First-principles data

spinel CrCuS$_4$Ti (space group Imma)
functional: DFT (r2SCAN)
bulk modulus K: 97 GPa

CCaIrRh$_2$ (space group P4/mmm)
functional: DFT (r2SCAN)
ρ × λ (worst axis): 11.3 ×10⁻¹⁶ Ω m²
charge-current spin polarization P$_j$: -9 %

AgBa$_5$Pd (space group P2$_1$/m)
functional: DFT (r2SCAN)
magnetic moment: 0.00 μB/atom

GaI$_6$In$_2$Tl$_3$ (space group C2/m)
functional: r2SCAN+rVV10
average Bader volume per Tl atom: 33.6 Å³
average Bader volume per In atom: 31.7 Å³
average Bader volume per Ga atom: 25.7 Å³
average Bader volume per I atom: 49.0 Å³